## AlMo6Nb in No. 123, biaxial ε_∥ = +3%, (001) plane
DFT (r2SCAN) results
density of states within about 0.2 eV of the Fermi level: 0.957 states/eV per atom
energy relative to the unstrained cell: 29.73 meV/atom
mean in-plane stress, positive in tension: 9.802 GPa

## CO2-III, uniaxial [100] strain of -1.2%
r²SCAN+D3(BJ) results
calculated band gap: 7.22 eV

## BC2V6 in R-3, -0.5% biaxial strain in the (0001) plane
PBEsol+DMFT results
calculated band gap: 0.00 eV

## Al3Co2W3 in No. 189
hybrid DFT (HSE06) results
remark: without LO-TO splitting
highest zone-center phonon: 357 cm-1

## Fe2Ni2PdPt in No. 123
PET-OMat-S (machine-learned potential) results
bulk modulus: 159 GPa

## O in No. 67
optB88-vdW results
volume: 11.7 Å³/atom

## Cu5Ni3 in No. 99, uniaxial [110] strain of +1%
DFT (LDA) results
calculated band gap: 0.00 eV

## Ag2HgSeSiTe3 in No. 1
WC results
remark: doubtful: it includes the strain energy of another functional's geometry
energy relative to the Cm order with 67% unlike pairs: 52.34 meV/atom

## In3Pd2PtTi3 in No. 189, uniaxial [0001] strain of +1.2%
hybrid DFT (HSE06) results
density of states within about 0.2 eV of the Fermi level: 0.278 states/eV per atom
spin polarisation near the Fermi level: 3.29 %
largest spin moment on one atom: 0.730 μB
energy relative to the unstrained cell: 1.026 meV/atom
uniaxial stress, positive in tension: 1.535 GPa

## C2TaTi3Tl2 in No. 156
hybrid DFT (HSE06) results
bulk modulus: 156 GPa

## NiTe6Ti3 in No. 148
hybrid DFT (HSE06) results
calculated band gap: 0.00 eV

## Br4Cs2F2Pb in No. 12, cell parameters taken from Cs2SnF2Br4
DFT (r2SCAN) results
calculated smallest direct gap: 1.381 eV